TlAu$_2$Pd$_5$ in No. 123 by DFT (PBE) -> occupied Au d-band center -3.60 eV
Zr8H9 in R32 by DFT (PBEsol) -> cell volume per atom 11.7 Å³ per atom